Calculated properties

Calculations on the dissociation of adsorbed cyclo[C(CH2CH3)(SiH2)CHCHCHCH] into adsorbed EtCp and SiH2 on the Ni-terminated δ-Ni2Si(100) surface (lattice parameters b < a < c) with r2SCAN+rVV10//rev-vdW-DF2 (remark: not checked against measurements) yield a reaction energy for separately adsorbed reactants and products of -0.13 eV.